r2SCAN+rVV10 gives a Sc atom occupying a Zn lattice site in LN-type ZnTiO₃ (substitution level 1/8) (remark: doubtful: it includes the strain energy of another functional's geometry) a substitution energy E_sub of -4.12 eV.

LDA predicts that a Pb atom occupying an Al lattice site in K₃AlO₃ in No. 12 (substitution level 1/4) (remark: doubtful: it includes the strain energy of another functional's geometry) has a substitution energy E_sub of 6.23 eV.

GGA-PBEsol gives a S atom occupying an As lattice site (8-fold site) in KCd₄As₃ in No. 166 (substitution level 1/12) a substitution energy E_sub of -0.29 eV.

r²SCAN gives a Ca atom occupying a Mg lattice site (next to 4 Mg and 12 Ni) in Mg₃YNi₈ in No. 160 (substitution level 1/12) a substitution energy E_sub of 0.08 eV.

r²SCAN predicts that a Se atom occupying an O lattice site (site 4 of 8) in HfNb₂TiO₈ in No. 6 (substitution level 1/16) (remark: doubtful) has a substitution energy E_sub of 3.45 eV.

HSE06 predicts that an Ag atom occupying a Zn lattice site in CaRhZn in No. 12 (substitution level 1/12) has a substitution energy E_sub of 0.56 eV.

GGA-PBEsol gives a Pd atom occupying a Hg lattice site in stannite Cu₂HgGeS₄ (substitution level 1/4) a substitution energy E_sub of 0.30 eV.

GGA-PBEsol gives a Ge atom occupying a Ti lattice site in Ti₃AlC in No. 221 (substitution level 1/24) a substitution energy E_sub of 2.75 eV.

BEEF-vdW gives a Ge atom occupying a Pd lattice site in Cu3Au-type PdCu₃ (substitution level 1/8) a substitution energy E_sub of 0.35 eV.

HSE06 gives an O atom occupying a N lattice site (site 2 of 6) in Zr₄TiNbN₆ in No. 156 (substitution level 1/24) (remark: doubtful: it includes the strain energy of another functional's geometry) a substitution energy E_sub of -1.46 eV.

PET-OMat-S (machine-learned potential) gives a Lu atom occupying a Mn lattice site in Heusler Co₂MnGa (substitution level 1/8) a substitution energy E_sub of 0.35 eV.

MACE-MPA-0 (machine-learned potential) gives a Si atom occupying an In lattice site (site 8 of 8) in In₈PAs₃Sb₄ in No. 25 (substitution level 1/16) a substitution energy E_sub of 0.85 eV.

PET-MAD-S 1.6 (machine-learned potential) predicts that a Nb atom occupying a Pt lattice site (site 1 of 2) in SnPt₃Se₈ in No. 164 (substitution level 1/9) (remark: doubtful: it includes the strain energy of another functional's geometry) has a substitution energy E_sub of -0.57 eV.

vdW-DF-cx gives a S atom occupying a Br lattice site (site 2 of 3) in K₂TeBr₆ in No. 14 (substitution level 1/24) (remark: doubtful: it includes the strain energy of another functional's geometry) a substitution energy E_sub of 2.38 eV.

r2SCAN+rVV10 gives an Au atom occupying a Fe lattice site in LiLa₂FeO₆ in No. 148 (substitution level 1/4) (remark: not the ground state) a substitution energy E_sub of 5.11 eV.

HSE06 gives a Sn atom occupying an In lattice site in a sheet of InS (substitution level 1/18) (remark: doubtful: it includes the strain energy of another functional's geometry) a substitution energy E_sub of 1.65 eV.

MS-PBEl gives a Cd atom occupying a B lattice site in MnB₂GeO₆ in No. 148 (substitution level 1/8) (remark: doubtful: it includes the strain energy of another functional's geometry) a substitution energy E_sub of 6.53 eV.

HSE06 gives a Ge atom occupying a Si lattice site in V₄SiSb₂ in No. 15 (substitution level 1/4) a substitution energy E_sub of 1.15 eV.

SevenNet-l3i5 (machine-learned potential) gives a Li atom occupying an Ag lattice site in NbAgIn₂ in No. 123 (substitution level 1/8) a substitution energy E_sub of -0.83 eV.

r2SCAN+SOC gives a Ga atom occupying a B lattice site in Pd₂B in No. 58 (substitution level 1/8) (remark: doubtful: it includes the strain energy of another functional's geometry) a substitution energy E_sub of 0.51 eV.

HSE06 predicts that an In atom occupying an Al lattice site (next to 6 Ca and 3 Mg) in CaMgAl in No. 189 (substitution level 1/9) has a substitution energy E_sub of -0.60 eV.

GGA-PBEsol predicts that a Bi atom occupying a Pb lattice site (site 4 of 4) in Pb₄SnS₃Se₂ in No. 44 (substitution level 1/12) has a substitution energy E_sub of 0.70 eV.

BEEF-vdW gives a Co atom occupying an Al lattice site (next to 1 N) in In₆Al₂N₅P₃ in No. 1 (substitution level 1/4) (remark: doubtful: it includes the strain energy of another functional's geometry) a substitution energy E_sub of 2.31 eV.

r²SCAN predicts that Cd substituting for Sn (next to 4 Ag and 8 Cu) in Ag3Cu3Sn2 in P4mm (1 in 8) has a substitution energy E_sub of -0.23 eV.